DFT results

crystal	symmetry	functional	formation energy per atom [eV atom⁻¹]
Hf<sub>2</sub>VSe<sub>4</sub>Te<sub>2</sub>	Cm	r2SCAN+D3(BJ)	-1.13